Computed values

## Ge2Ni6Si (P-62m, #189)
r²SCAN results
imaginary dielectric function ε2 (interband only) at 0.5 eV: 24
imaginary dielectric function ε2 (interband only) at 0.75 eV: 26
imaginary dielectric function ε2 (interband only) at 1 eV: 26
imaginary dielectric function ε2 (interband only) at 1.25 eV: 29
imaginary dielectric function ε2 (interband only) at 1.5 eV: 30
imaginary dielectric function ε2 (interband only) at 2 eV: 26

## Cu3IrNi12 (P4/mmm, #123)
r²SCAN results
volume: 11 Å³ per atom

## ClFK (I4/mmm, #139)
r²SCAN results
E(VB) − E(VB−1): 0.00 eV

## ordered FeSe0.5S0.5 (P4mm, #99)
r²SCAN+rVV10 results
ratio of bulk modulus to shear modulus: 1.49
longitudinal elastic wave velocity (vl): 3.51 km s⁻¹
vt: 2.09 km s⁻¹
Debye sound velocity vD: 2.32 km s⁻¹
θD: 255 K
minimum lattice thermal conductivity κ_min: 0.59 W/(m·K)